Calculated properties

- NaYTl2Cl6 (10-10) surface in R-3, No. 148, 8.7 Å film: HISS ionization energy 7.4 eV
- 4Hb-tantalum diselenide: HSE12s density of states N(E) averaged over approximately E_F ± 0.4 eV 0.467 states/eV per atom
- RuCo3Ni3 in R3m, No. 160: r2SCAN magnetic moment 1.2 μB/atom
- Sr2PtH4 in I4/mmm, Co substituting for Pt, 1 in 5: r²SCAN+rVV10 (remark: doubtful: differences from other cells or methods may come from unequal k-meshes, smearings or other settings) maximum local spin moment 1.121 μB
- Fe6Co2PtNi in P4mm, No. 99: HSE06 density of states N(E) averaged over approximately E_F ± 0.4 eV 0.285 states/eV per atom, spin polarization near E_F -24.77 %, maximum local spin moment 3.503 μB
- TaNb5As2P4 in P1, W substituting for Ta, 1 in 4: TM (remark: doubtful: it includes the strain energy of another functional's geometry) substitution energy 1.1 eV
- CsBe2I5 in C2, No. 5, neutral Cs vacancy, 32-atom cell: PBEsol mean outward displacement of first-shell atoms from the defect site 0.048 Å, displacement d_max of the most displaced host atom 0.161 Å
- orthorhombic cesium lead trichloride in Pnma, No. 62, Al-on-Pb substitution, 25% Al: LDA (remark: doubtful) net spin magnetization integrated over the cell 0.251 μB, maximum local spin moment 0.097 μB
- YZr4Ru5 in P4/mmm, No. 123, Sc-on-Y substitution, 1 in 4: r²SCAN+D3(BJ) density of states N(E) averaged over approximately E_F ± 0.4 eV 0.282 states/eV per atom
- Ni3Si4 (10-11) surface in R-3m, No. 166, 9.3 Å film: r²SCAN+rVV10 work function 5.0 eV
- WTi2O6 (10-10) surface in P-31m, No. 162, 17.2 Å film: r2SCAN mean nearest-neighbor separation 1.939 Å, vertical distance between the film's topmost and bottommost nuclei 15.68 Å, separation of the closest pair of atoms 1.874 Å
- HfTi2TaS2Te5Se in Pm: r²SCAN+D3(BJ) average Hf nearest-neighbor distance 2.535 Å, average Ti nearest-neighbor distance 2.428 Å
- LaCrSe3 (010) surface in Pnma, No. 62, 7.9 Å film: r2SCAN electron affinity (EA) 4.5 eV
- Ca6PdAu5 (010) surface in Cmmm, No. 65, 15.1 Å film: TM density of states N(E) averaged over approximately E_F ± 0.2 eV 0.624 states/eV per atom
- Sc2ZnAl3 in P63/mmc, No. 194: SG4 (remark: doubtful: it includes the strain energy of another functional's geometry) E_form -0.5 eV/atom
- In2Te3 in I41md: r²SCANh+SOC computed widest gap in the density of states around E_F 1.905 eV, computed HOMO-LUMO gap 1.905 eV [measured: In2Te3 (α, F-43m): band gap = 1.2 eV (0 K)]